Calculated properties

According to PET-OMAD-S (machine-learned potential), CaCdC2O6 (R-3) has an E_mix (ref. CaCO3 and CdCO3, both R-3c) of -2.248 meV/atom.